Simulation summary

At the PET-OMat-S (machine-learned potential) level, C5 Nb1 Ta2 V2 (space group I4/mmm) shows a volume of 10.5 Å³ per atom. At the PET-OMat-S (machine-learned potential) level, PbSn2HgSe4 (space group P2/m) shows a volume of 27.6 Å³ per atom. At the HSE12 level, the (110) surface of SrSc4Ni5 (space group P4/mmm) (9.0 Å film) shows a density of states N(E) averaged over approximately EF ± 0.2 eV of 0.453 states/eV per atom. At the DFT (r2SCAN) level, a Cu4 Pt1(001) slab (space group I4/m) (3.7 Å thick) shows an average nearest-neighbour interatomic distance of 2.505 Å, an extent of the slab's atomic coordinates along the surface normal of 1.743 Å and a shortest interatomic contact of 2.496 Å. At the PET-OMat-S (machine-learned potential) level, the (11-20) surface of RuCo2Ni (space group R3m) (5.1 Å film) shows a surface energy of 2.40 J/m2. At the DFT (PBEsol) level, a neutral Ru vacancy in Al6 Co2 Rh3 Ru1 (space group P4/mmm) (pure-element reservoirs, 48-atom supercell) (remark: doubtful) shows a formation energy E_f of 1.39 eV. At the rVV10 level, NbSn2S6 (space group P-31m) (remark: without LO-TO splitting) shows a highest-frequency Γ mode without LO–TO splitting of 323 cm-1. At the MGGAC level, a (100)-oriented film of Au5 Pd4 (t_film ≈ 8 Å, surface ∥ parent {110}_cubic) shows a work function of 4.90 eV. At the hybrid DFT (HSE06) level, a Cl dopant on a P site in P1 Pd1 Sr1 (space group I41md) (substitution level 1/10) shows a substitution energy of -0.90 eV. According to DFT (r2SCAN), an Al5 Ir4 Nb1(110) slab (space group P4/mmm) (4.2 Å thick) has a work function of 4.80 eV. According to DFT (PBEsol), C5 Cr1 Mo2 N1 Nb3 (space group Cm) (remark: not the ground state) has a volume of 10.5 Å³ per atom. According to DFT (r2SCAN), Mo1 N4 Nb3 (space group P-6m2) has a ΔHf of -1.07 eV atom⁻¹. According to PBEsol+SOC, Cl6 Cs1 In1 V1 (space group P312) (remark: not the ground state) has a maximum site-projected spin moment of 2.521 μB and a largest single-atom μ_orb (magnitude) of 0.038 μB. According to DFT (PBEsol), Hg1 La1 Pd3 Rh1 (space group R3m) has a volume of 18.0 Å³ per atom. According to DFT (PBEsol), an AlB2-type ZrB2(10-11) slab (8.6 Å thick) has a surface energy of 3.16 J/m2. According to DFT (r2SCAN), Sn substituting for Sb in Sc2SbSe (space group Pnma) (1 in 8) has a cell parameter a of 6.845 Å, a unit-cell edge length b of 4.028 Å, a length of lattice vector c of 13.61 Å, a mean dopant-site bond length (CN = 7) of 2.988 Å and a change in average atomic volume of 0.193 %.